r2SCAN predicts that an O atom (bonded to 3 In and 1 Zn; 2.53 Å from the defect) at an O vacancy (charge 0; the missing O was bonded to 4 In; nearest metals In at 2.2 Å, In at 2.2 Å, In at 2.4 Å, In at 2.4 Å and In at 3.1 Å) in amorphous 4:2:3 indium-gallium-zinc oxide (remark: not checked against measurements; a learned potential made the glass; with the core hole its sign may differ) has an initial-state O 1s core-level binding energy shift relative to the O average in the defect-free film of -0.15 eV and an O 1s binding energy shift in the initial-state approximation, relative to the same atom without the defect of 0.12 eV.